HSE run on PbSc (Pnma) finished: calculated VBM–CBM gap = 0.00 eV
HSE run on NbNi2V5 (P-4m2) finished: calculated VBM–CBM gap = 0.00 eV
HISS run on Co3SiTi2 (P6_3/mmc), (10-10)-oriented surface, film thickness 12.4 Å finished: calculated VBM–CBM gap = 0.00 eV
r2SCAN+D3(BJ) run on GaIn2Se2Te (Cm), 2D sheet, 2 layers thick finished: calculated VBM–CBM gap = 1.29 eV
HSE06+D3 run on AsPS8Sc2 (P1) finished: calculated VBM–CBM gap = 2.58 eV
GGA-PBEsol run on MoTa5W6 (Immm), (001)-oriented surface, film thickness 13.5 Å finished: calculated VBM–CBM gap = 0.00 eV
PBEsol+SOC run on Au2Pt3, (0001)-oriented slab, around 12 Å thick, {111} surface in the parent cubic setting, substitutional Ni on the outermost Pt sites finished: calculated VBM–CBM gap = 0.00 eV
MS-PBEl run on As3MoNb (Cm) finished: calculated VBM–CBM gap = 0.00 eV
r²SCAN run on CoNi2Se4 (C2/m), (001) surface, 5.3 Å film finished: calculated VBM–CBM gap = 0.00 eV
HSE run on Cu2NbZr3 (P4/mmm) finished: calculated VBM–CBM gap = 0.00 eV
GGA-PBEsol run on Mg6La2Ge3, (10-10) film, about 7 Å thick (on the ordered crystal's own axes), with Sn for the outermost Ge finished: calculated VBM–CBM gap = 0.00 eV
HSE run on O2Sb3Sr6, (101)-oriented slab, thickness t ≈ 15 Å (ordered-cell indices), N substitution at the outermost O sites finished: calculated VBM–CBM gap = 0.00 eV
GGA-PBEsol run on Hägg carbide chi-C2Fe5, (001)-oriented surface, film thickness 7.3 Å finished: calculated VBM–CBM gap = 0.00 eV
r2SCAN+rVV10 run on CoCr2Te4 (C2/m) finished: calculated VBM–CBM gap = 0.00 eV
HSEsol run on Au3Sn4 (C2/m), (100)-oriented surface, film thickness 3.8 Å finished: calculated VBM–CBM gap = 0.00 eV
GGA-PBEsol run on Fe5GaIr3Ni3 (C2) finished: calculated VBM–CBM gap = 0.00 eV